First-principles data

a-InGaZnO<sub>4</sub> (cooling rate 270 K/ps), O atom (bonded to 2 In and 2 Zn; 2.69 Å from the defect) at an O vacancy holding one H (charge -1; as H on metal; the missing O was bonded to 1 In, 1 Ga and 2 Zn; nearest metals Zn at 1.7 Å, Zn at 1.8 Å, Ga at 1.8 Å, In at 2.6 Å and Zn at 3.3 Å) by r2SCAN meta-GGA (remark: such values missed their lab check; a learned potential made the glass; it may ionize in a larger cell; metals trap two of the electrons, and in HSE06 such forms are almost never as stable as charge +1) → ¹⁷O QCC (C_Q) 2.91 MHz, quadrupolar asymmetry 0.05
amorphous In-Ga-Zn-O (In:Ga:Zn = 3:1:2), O atom (bonded to 1 In, 1 Ga and 2 Zn; 3.58 Å from the defect) at interstitial H (charge -1; as H on metal; nearest metals In at 1.7 Å, Ga at 1.9 Å, Zn at 2.9 Å, Ga at 3.0 Å and Ga at 3.2 Å) by r2SCAN meta-GGA (remark: such values missed their lab check; a learned potential made the glass; usually not the lowest form at this charge) → ¹⁷O QCC (C_Q) -3.04 MHz, quadrupolar asymmetry 0.14
amorphous In-Ga oxide (In:Ga = 1:1), O atom (bonded to 2 In and 1 Ga; 2.02 Å from the defect) at an O vacancy (charge +2; the missing O was bonded to 4 In; nearest metals In at 2.1 Å, In at 2.2 Å, In at 2.5 Å, In at 2.7 Å and Ga at 3.7 Å) by LAK on r2SCAN geometries (remark: such values missed their lab check; a learned potential made the glass) → ¹⁷O QCC (C_Q) 5.50 MHz
amorphous oxide of In and Zn in the atomic ratio 1:1, O atom (bonded to 1 In and 3 Zn at 1.90 to 2.17 Å), quenched sample no. 1, free of defects by LAK on r2SCAN geometries (remark: such values missed their lab check; a learned potential made the glass) → ¹⁷O QCC (C_Q) -1.61 MHz
amorphous In<sub>2</sub>O<sub>3</sub>, O atom (bonded to 4 In at 2.12 to 2.30 Å), quenched sample no. 1, free of defects by LAK on r2SCAN geometries (remark: such values missed their lab check; a learned potential made the glass) → ¹⁷O QCC (C_Q) 1.99 MHz
amorphous In-Ga-Zn-O (In:Ga:Zn = 2:1:2), O atom (bonded to 2 In, 1 Ga and 1 Zn; 3.01 Å from the defect) at an O vacancy holding two H (charge +2; as one H on metal and a hydroxyl; the missing O was bonded to 3 In and 1 Ga; nearest metals Ga at 1.8 Å, In at 2.3 Å, In at 2.5 Å, In at 2.5 Å and Ga at 3.6 Å) by HSE06 on r2SCAN geometries (remark: such values missed their lab check; a learned potential made the glass) → ¹⁷O QCC (C_Q) -3.45 MHz
amorphous In-Ga-Zn-O (In:Ga:Zn = 3:2:1), O atom (bonded to 2 In, 1 Ga and 1 Zn; to 1 In, 1 Ga and 1 Zn without the defect; 3.35 Å from the defect) at an O vacancy holding one H (charge -1; as H on metal; the missing O was bonded to 2 In, 1 Ga and 1 Zn; nearest metals Ga at 2.1 Å, In at 2.1 Å, Zn at 2.4 Å, In at 2.5 Å and In at 3.6 Å) by HSE06 on r2SCAN geometries (remark: such values missed their lab check; a learned potential made the glass; metals trap two of the electrons, and in HSE06 such forms are almost never as stable as charge +1; includes a lasting rearrangement of the glass) → ¹⁷O QCC (C_Q) 3.50 MHz
amorphous In-Ga-Zn-O (In:Ga:Zn = 10:1:1), O atom (bonded to 3 In; to 3 In and 1 Ga without the defect; 2.30 Å from the defect) at interstitial H (charge -1; as a hydroxyl; nearest metals In at 2.6 Å, Ga at 2.7 Å, In at 2.7 Å, In at 2.7 Å and In at 2.8 Å) by r2SCAN meta-GGA (remark: such values missed their lab check; a learned potential made the glass; it may ionize in a larger cell; metals trap two of the electrons, and in HSE06 such forms are almost never as stable as charge +1) → ¹⁷O QCC (C_Q) 4.39 MHz, quadrupolar asymmetry 0.46